{"formula": "gaseous Zr(OtBu)3", "case": "name: tris(tert-butoxo)zirconium", "xc": "ωB97X-D3(BJ)", "Zr–O distance (center to ligand) [Å]": 1.931, "θ(O–Zr–O) [degrees]": 120}
{"formula": "gaseous ZrOCl⁻", "case": "singlet, anion of: chlorooxozirconium", "xc": "ωB97X-D3(BJ)", "R_Zr–O [Å]": 1.751, "R_Zr–Cl [Å]": 2.440, "Cl–Zr–O angle [degrees]": 113}
{"formula": "the third transition state in the aqueous cleavage of the Zr-O bond of Zr(OH)3-OZr(OH)3 (a cluster model of ZrO2) by H2O2 (keeping its O-O bond)", "case": "3 further explicit waters, etchant at 1 mol/L, a path on which the metal first binds the new group; at this point: Zr-O forms and 3 H transfers", "xc": "B3LYP-D4/C-PCM", "r(Zr–O_leaving) [Å]": 2.004, "imaginary frequency (absolute value) [cm^-1]": 1109, "Zr···O distance for the bond being formed [Å]": 2.258, "attack angle relative to the bond to the leaving group [degrees]": 98}
{"formula": "fourth intermediate in the aqueous cleavage of the Zr-O bond of Zr(OH)3-OZr(OH)3 (a cluster model of ZrO2) by HO2⁻ (keeping its O-O bond)", "case": "3 further explicit waters, etchant at 1 mol/L, a path on which the metal first binds the new group; at this point: with the bond whole and a new group other than water on the metal", "xc": "B3LYP-D4/C-PCM", "r(Zr–O_leaving) [Å]": 2.226}
{"formula": "second transition state in the aqueous cleavage of the Zr-O bond of Zr(OH)3-OZr(OH)3 (a cluster model of ZrO2) by two HF", "case": "3 further explicit waters, etchant at 1 mol/L, its parts already together, a path on which the metal first binds the new group; at this point: Zr-F forms and 2 H transfers", "xc": "B3LYP-D4/C-PCM", "r(Zr–O_leaving) [Å]": 2.179, "imaginary frequency (absolute value) [cm^-1]": 71, "Zr···F distance for the bond being formed [Å]": 3.178, "attack angle relative to the bond to the leaving group [degrees]": 73}
{"formula": "second saddle point along the reaction path for Zr–O bond rupture by HF in water-solvated Zr(OH)3-OZr(OH)3 (cluster model for ZrO2)", "case": "3 further explicit waters, etchant at 1 mol/L, a path on which the metal first binds the new group; at this point: Zr-O breaks", "xc": "B3LYP-D4/C-PCM", "r(Zr–O_leaving) [Å]": 3.184, "imaginary frequency (absolute value) [cm^-1]": 88}
{"formula": "gaseous Zr(OtBu)⁺", "case": "triplet, cation of: (tert-butoxo)zirconium", "xc": "ωB97X-D3(BJ)", "R_Zr–O [Å]": 1.807}
{"formula": "Zr(OH)2F-OZr(OH)3 dissolved in water", "case": "reactant state, dash marks the bond to be attacked", "xc": "B3LYP-D4/C-PCM", "r(Zr–O_leaving) [Å]": 1.962}
{"formula": "fourth intermediate in the aqueous cleavage of the Zr-O bond of Zr(OH)3-OZr(OH)3 (a cluster model of ZrO2) by HF2⁻", "case": "3 further explicit waters, etchant at 1 mol/L, a path on which the metal first binds the new group; at this point: with the bond whole and a new group other than water on the metal", "xc": "B3LYP-D4/C-PCM", "r(Zr–O_leaving) [Å]": 2.506}
{"formula": "the first transition state in the aqueous cleavage of the Zr-O bond of Zr(OH)3-OZr(OH)3 (a cluster model of ZrO2) by HF2⁻", "case": "3 further explicit waters, etchant at 1 mol/L, a path on which the metal first binds the new group; at this point: Zr-F forms", "xc": "B3LYP-D4/C-PCM", "r(Zr–O_leaving) [Å]": 1.950, "imaginary frequency (absolute value) [cm^-1]": 110, "Zr···F distance for the bond being formed [Å]": 2.939, "attack angle relative to the bond to the leaving group [degrees]": 83}
{"formula": "third transition state in the aqueous cleavage of the Zr-O bond of Zr(OH)3-OSi(OH)3 (a cluster model of a silicate of Zr) by H2O2 (keeping its O-O bond)", "case": "3 further explicit waters, etchant at 1 mol/L, a path on which the metal first binds the new group; at this point: Zr-O forms and 2 H transfers", "xc": "B3LYP-D4/C-PCM", "r(Zr–O_leaving) [Å]": 2.255, "imaginary frequency (absolute value) [cm^-1]": 645, "Zr···O distance for the bond being formed [Å]": 2.111, "attack angle relative to the bond to the leaving group [degrees]": 88}